Simulation summary

Sn2S3Se, sheet, +1.5% uniaxial strain along a shortest lattice vector
functional: r²SCAN
in-plane lateral strain: -0.375 %

TaWSe4, nanosheet, +4.8% uniaxial strain along a shortest lattice vector
functional: GGA-PBE
in-plane lateral strain: -1.300 %

PTeAsSe2, nanosheet, +6% uniaxial strain in its plane, at right angles to a shortest lattice vector
functional: GGA-PBE
in-plane lateral strain: -0.586 %

In4TeSeS2, nanosheet, -1% uniaxial strain in its plane, at right angles to a shortest lattice vector
functional: r²SCAN
in-plane lateral strain: 0.286 %

Pb2SSe, nanosheet, +2% uniaxial strain along a shortest lattice vector
functional: GGA-PBEsol
in-plane lateral strain: -1.211 %

HfZr2S6, nanosheet, +3% uniaxial strain in its plane, at right angles to a shortest lattice vector
functional: GGA-PBEsol
in-plane lateral strain: -0.486 %

HfSnS2Te2, nanosheet, -1.5% uniaxial strain in its plane, at right angles to a shortest lattice vector
functional: GGA-PBEsol
in-plane lateral strain: 0.462 %

SnPtS4, nanosheet, +3% uniaxial strain along a shortest lattice vector
functional: r²SCAN
in-plane lateral strain: -0.612 %

VSnS4, nanosheet, +1% uniaxial strain in its plane, at right angles to a shortest lattice vector
functional: GGA-PBEsol
in-plane lateral strain: -0.299 %

Sb4S3SeTe2, sheet, +1% uniaxial strain along a shortest lattice vector
functional: GGA-PBEsol
in-plane lateral strain: -0.278 %

Sn3S4Se2, nanosheet, +1.5% uniaxial strain in its plane, at right angles to a shortest lattice vector
functional: GGA-PBEsol
in-plane lateral strain: -0.331 %

VWS2Se2, nanosheet, +1% uniaxial strain in its plane, at right angles to a shortest lattice vector
functional: GGA-PBEsol
in-plane lateral strain: -0.212 %